Q: What does ωB97M-V/C-PCM//B3LYP-D4 give for the aqueous oxidation of the Si-H bond of Si(OSiH3)3-H (a cluster model of silicon's native oxide) by Cl2 (3 further explicit waters, etchant at 1 mol/L, one-step oxidation) (remark: this method missed its lab check; the change with temperature is unreliable)?
A: The log10(k_Eyring/s⁻¹) per bond at 80 °C with 1 mol/L etchant is 3.2.

Task: estimate the HSE06 result for C on Si's site with added H near the interface of Si3N4 on Si(001) (3.8 Å into the Si from interface 1) (remark: one site in one model; not checked against measurements).
Answer: energy change on passivation, with atoms exchanged with H2 molecules and the Fermi level at the centre of the silicon band gap (negative if energy is released) -0.54 eV

Task: estimate the PBEsol result for a single Sb adatom at a close-packed step of Ag(100) (remark: the same calculation in r2SCAN+rVV10 missed its lab check on barriers).
Answer: upper-terrace surface diffusion activation energy, hop mechanism 0.816 eV, hopping activation energy along the base of the step 0.400 eV, hopping barrier for interlayer transport down the step, measured from the upper-edge site 1.223 eV, EES (hopping), descent saddle relative to terrace saddle 0.385 eV, descent saddle-point energy for the exchange mechanism, relative to the upper-edge adsorption site 0.571 eV and EES (exchange), descent saddle relative to terrace saddle -0.266 eV

Q: What does r2SCAN+rVV10 give for initially clean Co(0001) after adsorption of 9.5 H atoms per nm² (0.63 nm² surface cell)?
A: The avg. Bader charge of H(ads) (fcc hollow, bound to 3 Co) is -0.34 e and the mean H–Co bond distance for H adsorbed in an fcc hollow and coordinated to 3 Co is 1.734 Å.

Q: What does r2SCAN on HSE06 geometries give for a complex of a substitutional Mn impurity at the Ga site and a substitutional As impurity at the N site in hexagonal gallium(III) nitride (charge +1, spin 3/2, about Cs symmetry, nucleus: Ga with 4 N at 1.92 to 1.98 Å, 2.88 Å from the atom with the most spin)?
A: The ⁶⁹Ga quadrupole coupling constant is 16.0 MHz and the Voronoi spin population of the atom is 0.004 electrons.

Task: estimate the r2SCAN result for Cl on O's site in amorphous In-Ga-Zn oxide (In:Ga:Zn = 1:1:2) (at an O site originally bonded to Zn at 1.94 Å, Zn at 2.00 Å, In at 2.12 Å, Ga at 2.14 Å) (remark: a learned potential made the glass; not checked against measurements; one site in one model; includes a lasting rearrangement of the glass).
Answer: energy change on filling the oxygen vacancy from ½Cl2 (charge 0 before and +1 after, Fermi level at the conduction band edge, negative if favourable) -2.45 eV and energy change on filling the oxygen vacancy from ½Cl2 (charge +2 before and +1 after, Fermi level at the conduction band edge, negative if favourable) -3.11 eV

Q: What does TASK give for an O vacancy near the interface of orthorhombic Hf0.5Zr0.5O2(100) on amorphous Al2O3 (0.1 Å into the amorphous Al2O3 from interface 2, at a site bonded to 2 Al + 1 Hf + 1 Zr) (remark: one site in one model; shallow levels aren't counted; a lower structure may be missing; a broken-symmetry spin state)?
A: The favored charge state at EF = EV of orthorhombic Hf0.5Zr0.5O2 is 2 e and the equilibrium defect charge state for EF at the orthorhombic Hf0.5Zr0.5O2 CBM is -2 e.

Q: What does PBEsol give for cobalt as a solute on the (0001) face of ruthenium metal [P63/mmc, no. 194] (unreconstructed vicinal (01-19), alternating A/B steps, avg. terrace width 10.5 Å, substitution site: top-layer Ru at base of close-packed A step (square microfacet), 1 Co/8.1 Å of step)?
A: The height relative to the unrelaxed step edge is -2.19 Å, the lateral offset from the unrelaxed step edge toward the lower terrace is 1.52 Å and the minimum Co-Ru distance is 2.55 Å.